DFT results

r2SCAN run on ruthenium (Ru) [Fm-3m, #225], glide on (111) with slip vector 1/6[11-2], under 3% compressive strain along the plane's normal, counting the work against that constant stress (remark: not checked against measurements) finished: γ_usf with in-plane atomic positions held fixed and relaxation along the plane normal = 629 mJ/m², position of the unstable stacking fault as a fraction of the slip vector (normal relaxation only) = 0.45, τ_max (relaxed only along the normal) = 13.93 GPa, generalized stacking fault energy (GSFE) at the end of the slip path, relaxed only normal to the fault plane = -830 mJ/m²
HSE06 run on As dangling bond (backed by one As, one Ga and one In) with added F near the interface of Al2O3 on As-terminated In0.5Ga0.5As(001), 1.3 Å into the In0.5Ga0.5As from interface 2, the lower As-terminated (001) face of In0.5Ga0.5As against Al2O3 (remark: one site in one model; one charge is only metastable; a lower structure may be missing; the passivant doesn't stay bonded at the defect; the defect moves or rebonds away from this site; a nearby site is lower; a lower state of another sort isn't counted; this method missed its lab check) finished: Fermi level position above the In0.5Ga0.5As VBM where the stable charge state changes between 0 and -1 = -0.23 eV
B3LYP-D4/C-PCM run on the first transition state in the aqueous cleavage of the Ge-Si bond of GeH-Si at a corner of a ten-atom cage cut from silicon and capped with H, as on a (111) face, with Si elsewhere (a cluster model of SiGe) by water, 3 further explicit waters, in pure water, direct path with no adduct; at this point: Ge-O forms and Ge-Si breaks finished: r(Ge–Si_leaving) = 3.036 Å, imaginary frequency magnitude = 73 1/cm, incipient Ge–O bond length = 2.015 Å, angle between the forming bond and the leaving-group bond = 78 °
r²SCAN + T-matrix and Boltzmann transport run on alpha-alumina, N incorporated on the O sublattice, charge +5, N relaxed off the site, like an interstitial beside a vacancy, no free-carrier scattering, 1e20 defects/cm³ (remark: this method missed its lab check on dopants that give free carriers; the defect's scattering is probably a little low) finished: phonon thermal conductivity normal to the c-axis at 300 K = 25.2 W/(m·K), κ_ph(300 K) along c = 25.7 W/(m·K)